{"formula": "VRh8", "case": "(100) slab, about 8 Å thick ({110} on the underlying cubic axes), with Ni for the outermost Rh", "xc": "r2SCAN", "remark": "doubtful", "work function Φ [eV]": 4.43}
{"formula": "hexagonal CoCuSn2", "sg": "P-6m2", "case": "(11-20) face, 4.0 Å film", "xc": "r2SCAN", "work function Φ [eV]": 4.32}
{"formula": "rhombohedral Sc3Pt4In", "sg": "R-3m", "case": "(10-10) face, 4.0 Å film", "xc": "HSE06", "work function Φ [eV]": 3.47}
{"formula": "Ba2ScO4", "sg": "I4/mmm", "case": "(100) surface, 10.3 Å film", "xc": "HSE03", "work function Φ [eV]": 4.94}
{"formula": "beta-MoNi4", "case": "(100) face, 11.3 Å film", "xc": "LDA", "work function Φ [eV]": 5.07}
{"formula": "tetragonal Ti3Mo2Pt", "sg": "P4/mmm", "case": "(110) face, 8.9 Å film", "xc": "HISS", "work function Φ [eV]": 4.36}
{"formula": "orthorhombic Ni6GaAl5", "sg": "Cmmm", "case": "(010) face, 18.3 Å film", "xc": "LDA", "work function Φ [eV]": 4.83}
{"formula": "rhombohedral MgScPd4Ga2", "sg": "R-3m", "case": "(10-10) face, 6.4 Å film", "xc": "optPBE-vdW", "work function Φ [eV]": 4.03}
{"formula": "hexagonal PdSn", "sg": "P63/mmc", "case": "(11-20) face, 8.1 Å film", "xc": "PBEsol", "work function Φ [eV]": 4.47}
{"formula": "MnPd2Ga", "case": "(100) slab, about 8 Å thick ({110} on the underlying tetragonal axes), with In for the outermost Ga", "xc": "PBEsol", "work function Φ [eV]": 4.42}
{"formula": "tetragonal Zr4CuGa", "sg": "P4/mcc", "case": "(101) face, 4.1 Å film", "xc": "HSE06", "work function Φ [eV]": 3.54}
{"formula": "YCuMnTe3", "sg": "Cmcm", "case": "sheet, 1 layer", "xc": "LDA", "remark": "doubtful", "work function Φ [eV]": 4.67}